Simulation summary

- LuAl3O6 (R3, no. 146), Hg substituting for Al (Hg_{Al}) (site 1 of 3), 1 in 12: DFT-PBEsol net spin moment of the cell 1 μB, largest spin moment on one atom 0.130 μB
- orthorhombic barium plumbate, N substituting for O (N_{O}) (4-fold site), 8.33% N: RPBE (remark: doubtful: the moment doesn't fit the electron count, so bands are partly filled on this k-mesh) net spin moment of the cell 1.208 μB, largest spin moment on one atom 0.869 μB
- Li2TaNbO6 (R3), Mo substituting for Ta, 1 in 4: DFT (LDA) (remark: doubtful) net spin moment of the cell 0.319 μB, largest spin moment on one atom 0.205 μB
- HfZrTi2O8 (Cmm2, no. 35), vanadium substituting for Ti (site 1 of 2), 25% V: PBEsol+U net spin moment of the cell 0.999 μB, largest spin moment on one atom 1.002 μB
- Cs2SiSe3 (C2/m, no. 12), Al substituting for Si (Al_{Si}), 16.7% Al: DFT-PBEsol (remark: doubtful: the moment doesn't fit the electron count, so bands are partly filled on this k-mesh) net spin moment of the cell 0.750 μB, largest spin moment on one atom 0.081 μB
- BaSr3F8 (R-3m, no. 166), Na substituting for Sr (Na_{Sr}) (site 2 of 2), 1 in 9: DFT-PBE net spin moment of the cell 1 μB, largest spin moment on one atom 0.105 μB
- KBr (potassium bromide) (R-3m, no. 166), Ba substituting for K (Ba_{K}), under -2.4% of biaxial strain in the (111) plane, 6.25% Ba: DFT-PBEsol (remark: doubtful: the moment doesn't fit the electron count, so bands are partly filled on this k-mesh) net spin moment of the cell 0.742 μB, largest spin moment on one atom 0.085 μB
- hausmannite (trimanganese tetraoxide), Cr substituting for Mn (Cr_{Mn}) (site 1 of 2), 1 in 12: DFT-PBEsol net spin moment of the cell 13 μB, largest spin moment on one atom 4.027 μB
- Hf3ZrS6Se2 (Cm, no. 8), Br substituting for S (Br_{S}) (site 5 of 6), 1 in 12: PBE+D3(BJ) (remark: doubtful) net spin moment of the cell 0.228 μB, largest spin moment on one atom 0.034 μB
- Ga5InN6 (P3m1), neutral N vacancy (site 5 of 6), 48-atom cell: PBE0 (remark: doubtful) net spin moment of the cell 0.994 μB
- CdHg2SeTe2 (P3m1, no. 156), neutral Hg vacancy (V_{Hg}) (next to 1 Se and 3 Te), 24-atom cell: DFT-PBE (remark: doubtful: the moment doesn't fit the electron count, so bands are partly filled on this k-mesh) net spin moment of the cell 0.591 μB, largest spin moment on one atom 0.095 μB
- Li2HfWO6 (R3, no. 146), neutral native Li interstitial (Li_{i}), 40-atom cell: DFT-PBE (remark: doubtful) net spin moment of the cell 0.190 μB, largest spin moment on one atom 0.058 μB
- HfTiO4 (hafnium titanate) (I-4m2, no. 119), vanadium substituting for Ti, 1 in 5: DFT-PBE net spin moment of the cell 0.999 μB, largest spin moment on one atom 0.851 μB
- Ga3AlO6 (Cm, no. 8), Sn substituting for Ga (Sn_{Ga}) (site 3 of 3), 1 in 9: PBE+D3(BJ) (remark: doubtful) net spin moment of the cell 0.229 μB, largest spin moment on one atom 0.070 μB
- SnSi3CGe3 (P1), neutral Si vacancy (site 3 of 3), 32-atom cell: mBJ (remark: doubtful: the moment doesn't fit the electron count, so bands are partly filled on this k-mesh) net spin moment of the cell 1.576 μB, largest spin moment on one atom 0.383 μB
- CdHgZnS3 (P3m1, no. 156), Cu substituting for Zn (Cu_{Zn}), under +2% of biaxial strain in the (0001) plane (on the ordered crystal's own axes), 1 in 4: DFT-r2SCAN net spin moment of the cell 0.949 μB, largest spin moment on one atom 0.373 μB
- SnS2 (tin(IV) sulfide) (I41/amd, no. 141), As substituting for S (As_{S}), 1 in 16: DFT (LDA) (remark: doubtful) net spin moment of the cell 0.322 μB, largest spin moment on one atom 0.145 μB
- BiSbSeTe2, neutral Se on the Sb site (Se_{Sb}) in a sheet, 20-atom cell: DFT-PBEsol (remark: doubtful) net spin moment of the cell 0.333 μB, largest spin moment on one atom 0.062 μB
- zinc-blende magnesium selenide (F-43m, no. 216), Al substituting for Mg (Al_{Mg}), 12.5% Al: DFT-PBEsol (remark: doubtful) net spin moment of the cell 0.090 μB, largest spin moment on one atom 0.014 μB
- hexagonal sodium phosphide, Sn substituting for P (Sn_{P}), 1 in 6: PBE+D3 net spin moment of the cell 1 μB, largest spin moment on one atom 0.379 μB
- w-boron nitride, C substituting for N (C_{N}), 4.17% C: PBEsol0 (remark: doubtful) net spin moment of the cell 0.495 μB, largest spin moment on one atom 0.090 μB
- HfTi3O8 (P2), neutral Ti vacancy (site 2 of 3), 24-atom cell: DFT-HSE06 (remark: doubtful) net spin moment of the cell 4 μB, largest spin moment on one atom 0.724 μB
- Al2PAs (P-4m2, no. 115), neutral As vacancy (V_{As}), 32-atom cell: DFT-PBEsol net spin moment of the cell 0.925 μB, largest spin moment on one atom 0.034 μB
- Ga2Al2SnO8 (C2/m), P substituting for O (next to 2 Al and 1 Sn), 6.25% P: rSCAN (remark: doubtful) net spin moment of the cell 1 μB